formula, system, theory, remark, result
aqueous OH⁻ attack on the Si-H bond of the silicon native oxide model cluster Si(OSiH₃)₂(SiH₃)-H in the presence of N(CH₃)₄⁺, "3 further explicit waters, etchant at 1 mol/L, its parts already together, associative path", r²SCAN-D4/SMD//B3LYP-D4, this method missed its lab check, "Gibbs energy of the reactant complex relative to the separated reactants (25 °C) 26.0 kJ/mol; Gibbs energy of the first transition state relative to the separated reactants (Si-O forms and H transfer, 25 °C) 30.5 kJ/mol; Gibbs energy of the first intermediate relative to the separated reactants (adduct, 25 °C) -6.7 kJ/mol; Gibbs energy of the second transition state relative to the separated reactants (Si-H breaks, 25 °C) 11.4 kJ/mol; Gibbs energy of the second intermediate relative to the separated reactants (with the bond broken and a new group on the center, 25 °C) -5.2 kJ/mol; Gibbs energy of the product complex relative to the separated reactants (25 °C) -114.8 kJ/mol"
HF₂⁻ attack on a GaF₂(H₂O)-OGa(OH)₂(H₂O) cluster representing Ga₂O₃ with Ga–O bond rupture in aqueous medium, "3 further explicit waters, etchant at 1 mol/L, a path on which the metal first binds the new group", ωB97M-V/SMD//B3LYP-D4, "this method missed its lab check; includes the metal's uptake of water; the metal may hold too few waters; forms with a further bridge, which can be much lower, were left out", "Gibbs energy of the reactant complex relative to the separated reactants (25 °C) -29.8 kJ/mol; Gibbs energy of the first intermediate relative to the separated reactants (with the bond whole and a new group other than water on the metal, 25 °C) -50.3 kJ/mol"
the aqueous cleavage of the Si-Si bond of Si(SiH3)(OH)2-SiH3 (a cluster model of silicon) by water, "4 further explicit waters, in pure water, direct path with no adduct", PBE0-D3(BJ)/SMD//B3LYP-D4, this method missed its lab check, "Gibbs energy of the reactant complex relative to the separated reactants (25 °C) 8.1 kJ/mol; Gibbs energy of the first transition state relative to the separated reactants (Si-O forms, Si-Si breaks and H transfer, 25 °C) 84.2 kJ/mol; Gibbs energy of the intermediate relative to the separated reactants (with the bond broken and a new group on the center, 25 °C) 66.4 kJ/mol; Gibbs energy of the product complex relative to the separated reactants (25 °C) -75.4 kJ/mol"
aqueous cleavage of the Si-N bond of Si(SiH3)3-NHSiH3 (a cluster model of silicon-rich nitride) by water (helped by H3PO4), "3 further explicit waters, etchant at 1 mol/L, direct path with no adduct", LC-ωPBE-D3(BJ)/SMD//B3LYP-D4, this method missed its lab check, "Gibbs energy of the reactant complex relative to the separated reactants (25 °C) 28.1 kJ/mol; Gibbs energy of the transition state relative to the separated reactants (Si-O forms, Si-N breaks and H transfer, 25 °C) 36.5 kJ/mol; Gibbs energy of the product complex relative to the separated reactants (25 °C) -14.7 kJ/mol"
the aqueous cleavage of the Sn-N bond of SnF3-NHSn(OH)3 (a cluster model of the oxidised surface of a nitride of Sn) by OH⁻, "3 further explicit waters, etchant at 1 mol/L, hydrolysis", ωB97M-V/C-PCM//B3LYP-D4, "this method missed its lab check; includes the metal's uptake of water; the metal may hold too few waters; forms with a further bridge, which can be much lower, were left out", Gibbs energy of the reactant complex relative to the separated reactants (25 °C) -280.2 kJ/mol; Gibbs energy of the product complex relative to the separated reactants (25 °C) -272.6 kJ/mol
"Si-Ge oxidation in SiH(GeH₃)(OH)-GeH₃ (cluster model for SiGe) by peroxyethanoic acid with added HF, aqueous", "3 further explicit waters, etchant at 1 mol/L, its parts already together, multistep oxidation", LC-ωPBE-D3(BJ)/SMD//B3LYP-D4, this method missed its lab check, "Gibbs energy of the reactant complex relative to the separated reactants (25 °C) 15.7 kJ/mol; Gibbs energy of the first transition state relative to the separated reactants (Si-O forms and H transfer, 25 °C) 73.1 kJ/mol; Gibbs energy of the intermediate relative to the separated reactants (adduct, 25 °C) 72.1 kJ/mol; Gibbs energy of the second transition state relative to the separated reactants (Ge-O forms, Si-Ge breaks, O-O breaks and 2 H transfers, 25 °C) 95.1 kJ/mol; Gibbs energy of the product complex relative to the separated reactants (25 °C) -440.1 kJ/mol"
the aqueous cleavage of the Si-O bond of Si(OH)3-OSi(OH)2F (a cluster model of SiO2) by HF, "3 further explicit waters, etchant at 1 mol/L, associative path", ωB97M-V/SMD//B3LYP-D4, this method missed its lab check, "Gibbs energy of the reactant complex relative to the separated reactants (25 °C) 12.3 kJ/mol; Gibbs energy of the first transition state relative to the separated reactants (Si-F forms and 2 H transfers, 25 °C) 46.6 kJ/mol; Gibbs energy of the first intermediate relative to the separated reactants (adduct, 25 °C) 30.5 kJ/mol; Gibbs energy of the second transition state relative to the separated reactants (H transfer, 25 °C) 34.0 kJ/mol; Gibbs energy of the second intermediate relative to the separated reactants (adduct, 25 °C) 33.0 kJ/mol; Gibbs energy of the third transition state relative to the separated reactants (Si-O breaks, 25 °C) 34.0 kJ/mol"
aqueous cleavage of the Si-O bond of Si(OSiH3)2(O⁻)-OSiH3 (a cluster model of SiO2 in an alkali) by HF with H3O⁺, "3 further explicit waters, etchant at 1 mol/L, its parts already together, associative path", ωB97M-V/SMD//B3LYP-D4, this method missed its lab check, "Gibbs energy of the reactant complex relative to the separated reactants (25 °C) -71.9 kJ/mol; Gibbs energy of the first transition state relative to the separated reactants (Si-F forms and H transfer, 25 °C) -35.1 kJ/mol; Gibbs energy of the first intermediate relative to the separated reactants (adduct, 25 °C) -50.6 kJ/mol; Gibbs energy of the second intermediate relative to the separated reactants (adduct, 25 °C) -47.7 kJ/mol; Gibbs energy of the product complex relative to the separated reactants (25 °C) -71.5 kJ/mol"